| Compound | Case | Method | Remark | Result |
|---|---|---|---|---|
| the fcc Al(111) / 7 atomic planes of N-terminated rock-salt TaN(111) / fcc Al(111) junction | listed from the bottom up, matched at 16:13:16 surface cells, strained by up to 0.5%, each crystal's close-packed rows turned from the last one's by 14° then 14°, the two leads aligned | LAK + Landauer transport | the same calculation in r2SCAN missed its lab check on sharp joins of pure metals; an idealized interface; a form of nearly equal energy has another resistance; a layer is distorted or partly rebuilt | specific resistance 13.6 fΩ m²; ballistic Landauer conductance per unit area 0.06963 ×10¹⁵ S/m² |
| the fcc Ir(111) / Ir2Si-terminated MnP-type IrSi(101) junction | listed from the bottom up, matched at 12:3 surface cells, strained by up to 1.8%, close-packed rows parallel | LAK + Landauer transport | the same calculation in r2SCAN missed its lab check on sharp joins of pure metals; an idealized interface; may not be converged | specific resistance 6.42 fΩ m²; mean electron reflection probability for incidence from the lower Ir 93.8 %; mean interface reflection probability for electrons from the upper IrSi 49.5 %; ballistic Landauer conductance per unit area 0.1117 ×10¹⁵ S/m² |
| the (11-26)[1-100] symmetric tilt grain boundary in hcp Zr | - | r²SCAN + Landauer transport | this method missed its lab check; a lower structure may exist; may depend on the cell's size | specific resistance 1.73 fΩ m²; ⟨R⟩, average electron reflection probability 50.1 %; ballistic Landauer conductance per unit area 0.2894 ×10¹⁵ S/m² |
| (305)/[010] STGB in C11b WSi2 | - | PBEsol + spin-orbit coupling + Landauer transport | the same calculation in r2SCAN missed its lab check on pure metals' clean boundaries; a lower structure may exist; sensitive to the cell, as the crystal has few channels | specific resistance 10.5 fΩ m²; ⟨R⟩, average electron reflection probability 62.8 %; ballistic Landauer conductance per unit area 0.05952 ×10¹⁵ S/m² |
| the (10-15) twin boundary in WC-type WC | - | LAK + Landauer transport | the same calculation in r2SCAN missed its lab check on pure metals' clean boundaries; a lower structure may exist; sensitive to the cell, as the crystal has few channels | specific resistance 16.4 fΩ m²; ⟨R⟩, average electron reflection probability 76.2 %; ballistic Landauer conductance per unit area 0.04660 ×10¹⁵ S/m² |
| hcp Hf (20-25)[1-210] symmetric tilt boundary | - | r²SCAN + Landauer transport | this method missed its lab check; a lower structure may exist | specific resistance 1.64 fΩ m²; ⟨R⟩, average electron reflection probability 47.8 %; ballistic Landauer conductance per unit area 0.2913 ×10¹⁵ S/m² |
| fcc Rh(111) / melt-quenched Ta2N (≈ 10 Å) / fcc Rh(111) trilayer | mean of 3 small samples, listed from the bottom up, close-packed rows parallel, the two leads aligned | r²SCAN + Landauer transport | this method missed its lab check on sharp joins of pure metals; a learned potential made the glass; the film has at least partly crystallized; it has moments that may be an artifact | specific resistance 3.20 fΩ m² |